Simulation summary

## HfMg2O4 (C2/m, No. 12), temperature: 300, mass of: Hf, mass: 91.2
Boltzmann equation in r2SCAN, with Hf's mass set to 91.2 results
average lattice thermal conductivity at room temperature (BTE, r2SCAN) with the atomic mass of one element changed: 14.65 W/(m·K)
lattice thermal conductivity along the most conductive direction at room temperature (BTE, r2SCAN, atomic mass of one element changed): 18.91 W/(m·K)
lowest directional κL at room temperature (r2SCAN, phonon BTE, mass of one element altered): 9.57 W/(m·K)
ratio of maximum to minimum directional lattice thermal conductivity at room temperature from the Boltzmann transport equation with r2SCAN and an altered atomic mass for one element: 1.98
mean phonon thermal conductivity of the isotopically pure crystal at room temperature from the Boltzmann transport equation in r2SCAN, with the mass of one element altered: 14.76 W/(m·K)
average frequency-normalised phonon broadening at room temperature from Boltzmann transport in r2SCAN with a modified mass for one element: 1.95 %

## InB3O6 (C2), (11-1) surface
r2SCAN results
γ_surf: 0.8 J m-2

## Mg3MnTe4 (P-43m, No. 215)
r2SCAN results
B0: 38 GPa

## Zn5TeSe4 (I-4)
r2SCAN results
D_calc: 5.37 g/cm³
energy relative to competing phases: 11 meV per atom
cohesive energy per atom: 2.76 eV per atom

## Na10Sn12Sr (I-43m, No. 217)
r2SCAN+rVV10 results
D_calc: 4.13 g/cm³
energy relative to competing phases: -6 meV per atom
cohesive energy per atom: 2.71 eV per atom

## AsBeLi (P4/nmm, No. 129)
HSE06 results
calculated minimum vertical gap between the valence and conduction bands: 1.92 eV
bandgap calculated with spin–orbit coupling (SOC): 1.49 eV

## InMg2N4Sb (Pmn21, No. 31)
derived from AMSET without the carriers' screening of phonons (r2SCAN's bands fitted to HSE06's, with spin-orbit coupling), and from the phonons' Boltzmann equation (r2SCAN) results
n-type zT_max at 900 K with κ_lat extrapolated from 300 K: 0.0269

## Li7NbO6 (P1, No. 1)
r2SCAN results
D_calc: 3.16 g/cm³
energy relative to competing phases: 20 meV per atom
cohesive energy per atom: 4.81 eV per atom

## BaCaMgP2 (Cmc21, No. 36)
r2SCAN+rVV10 results
mean atomic volume: 25 Å³ per atom

## F3LiZn (R3c, No. 161)
r2SCAN results
B0: 81 GPa

## GeSi2Te6 (C2/c, No. 15)
r2SCAN+rVV10 results
D_calc: 4.99 g/cm³
energy relative to competing phases: 59 meV per atom
cohesive energy per atom: 3.20 eV per atom

## Er3Nd2Te6 (C2/m, No. 12), (10-1) facet
r2SCAN+rVV10 results
γ_surf: 0.6 J m-2

## GePd3 (I4/mcm, No. 140), (100) facet
r2SCAN+rVV10 results
γ_surf: 1.8 J m-2

## PbS7Sb4 (P-3m1, No. 164)
HSE06+D3 results
calculated VBM–CBM gap: 0.6 eV

## Cd4S5Zn (R3m, No. 160)
HSE06 results
calculated minimum vertical gap between the valence and conduction bands: 2.19 eV
D_calc: 4.60 g/cm³
energy relative to competing phases: 21 meV per atom

## Pr2Cu2Sn3 (Cmcm)
r2SCAN results
300 K resistivity of 8-nm-wide square nanowires calculated with the r²SCAN functional: 63.8 micro-ohm cm